DFT-LDA predicts that the (11-20) surface of Ti3VC2Sb2 in P3m1 (4.8 Å film) has a work function of 4.3 eV. optB88-vdW gives a neutral Te vacancy in Hf2BTe in R-3m (28-atom cell, from the pure elements) (remark: doubtful: it includes the strain energy of another functional's geometry) a defect formation energy of 2.2 eV. DFT (r2SCAN) gives Ca<sub>3</sub>Mg<sub>3</sub>Pd<sub>5</sub>AuGa<sub>6</sub> in P31m (dopants far apart) a lattice constant a of 7.597 Å, a lattice constant c of 13.84 Å and a shortest distance between the two Au atoms of 6.918 Å. HSE06+D3 predicts that a sheet of SnS2 in R-3m (3 layers) has a mean electron mass of 0.37 m_e. PBEsol+U gives vanadium incorporated on the Ti sublattice in tetragonal PbTiO<sub>3</sub> in P4mm (on 1 of 8 sublattice sites) a net spin moment of the cell of 0.999 μB and a largest spin moment on one atom of 0.996 μB. hybrid DFT (HSE06) gives a (0001)-oriented Hf<sub>3</sub>ZrIn<sub>3</sub> surface in P6<sub>3</sub>/m (5.0 Å slab) (remark: doubtful: it includes the strain energy of another functional's geometry) a surface energy of 1.3 J/m2. DFT-LDA gives a v<sub>Sb</sub><sup>0</sup> center (3-fold site) in InSb<sub>2</sub>Se<sub>3</sub> in P-3m1 (48-atom host supercell) (remark: doubtful) a net spin moment of the cell of 1 μB. hybrid DFT (HSE06) predicts that a Pb<sub>As</sub> center in filled skutterudite LaRu<sub>4</sub>As<sub>12</sub> (on 1 of 24 sublattice sites) has a substitution energy of 2.0 eV. hybrid DFT (HSE06) gives Li<sub>6</sub>TaNb<sub>4</sub>VCo<sub>6</sub>Al<sub>6</sub> in P1 (remark: doubtful) a hole mass (harmonic mean over directions) of 0.816 m_e. r²SCAN+SOC predicts that a Te<sub>Cu</sub> center in LaCuO<sub>3</sub> in R-3c (on 1 of 8 sublattice sites) (remark: doubtful: it includes the strain energy of another functional's geometry) has a substitution energy of -2.3 eV. hybrid DFT (HSE06) predicts that a (110)-oriented TaPd surface in P4/nmm (7.0 Å slab) has a theoretical band gap of 0.0 eV. SCAN+rVV10 gives a Mg<sub>Ga</sub><sup>0</sup> center (9-fold site) in BaMg<sub>6</sub>Ga<sub>4</sub> in P-6m2 (33-atom host supercell) a density of states within about 0.4 eV of the Fermi level of 0.336 states/eV per atom. DFT (PBEsol) gives a Se<sub>O</sub> center (site 1 of 4) in HfVSi<sub>2</sub>O<sub>7</sub> in C2 (on 1 of 21 sublattice sites) a net spin moment of the cell of 9 μB and a largest spin moment on one atom of 2.288 μB. DFT (PBEsol) predicts that BaSn<sub>2</sub>Ge in I-42m has a longitudinal speed of sound in a polycrystal of 3.357 km/s, a transverse speed of sound in a polycrystal of 1.904 km/s and an elastic Debye temperature of 207.3 K. hybrid DFT (HSE06) predicts that W substituting for Ta in TaNbCo3Cu in Amm2 (1 in 6) (remark: doubtful: the cells may differ in a second way, such as a distortion that only some of them made, so their differences needn't come from the stated change) has a substitution energy of 0.3 eV. r²SCAN+rVV10 predicts that a v<sub>Te</sub><sup>0</sup> center (next to 3 Ni and 1 Ti) in TiNi<sub>2</sub>Te<sub>3</sub> in P2<sub>1</sub>/m (24-atom host supercell) has a mean outward shift of the defect site's first shell of neighbours of 0.103 Å and a largest shift of a host atom of 0.249 Å. vdW-DF-cx gives a Mg<sub>In</sub> center (site 1 of 2) in Ca<sub>2</sub>In<sub>3</sub> in Fdd2 (on 1 of 18 sublattice sites) a density of states within about 0.4 eV of the Fermi level of 0.518 states/eV per atom. DFT (PBEsol) predicts that a Ru<sub>V</sub> center in A15 V<sub>3</sub>Pd (on 1 of 24 sublattice sites) has a substitution energy of -0.2 eV. DFT (PBEsol) gives CoPt<sub>4</sub>Pd in P4/mmm a lowest optical phonon at the zone centre (negative if imaginary) of 61.39 cm⁻¹. TM predicts that a 2D sheet of TlBr in Cmcm (4-layer slab) has an ionization energy of 5.1 eV. DFT (r2SCAN) gives the (001) surface of VPtB in Cmcm (5.8 Å film) a work function of 4.3 eV. r²SCAN+SOC predicts that the (001) surface of Ca2W2N5 in C2/m (11.4 Å film) has a density of states within about 0.2 eV of the Fermi level of 0.246 states/eV per atom. SevenNet-0+D3(BJ) (machine-learned potential) predicts that a 2D sheet of C<sub>2</sub>N<sub>2</sub>H<sub>5</sub>Cl in Cmc2<sub>1</sub> (3-layer slab) has a cleavage energy of 0.2 J/m2. DFT (r2SCAN) gives a (001)-oriented Sc<sub>6</sub>AlN<sub>7</sub> surface in C2/m (13.8 Å slab) a surface energy of 2.0 J/m2.